Computed values

With HSE06 on r2SCAN+rVV10 geometries, we obtain for Sc_Hf–V_O complex at the 180° (010) domain wall in orthorhombic Pca2_1 Hf0.5Zr0.5O2 (Pbca-type DW (tetragonal-mode reversal, no polar-layer shift), alternating (001) cation planes, charge state +1, complex at (0, 0, 0) and (0.25, -0.25, 0.25) of the nonpolar parent, 3-coordinate O site, 53 Å² of DW per complex, DW migration with O crossing the cation plane) (remark: not checked against measurements; uncorrected for its images' field, which can attract the wall) a barrier for the wall to step through the defect (easier direction) of 1.030 eV, a barrier for the wall to step through the defect (harder direction) of 1.091 eV, a highest overall climb for the wall to pass the defect (easier direction) of 1.092 eV and a highest overall climb for the wall to pass the defect (harder direction) of 1.095 eV.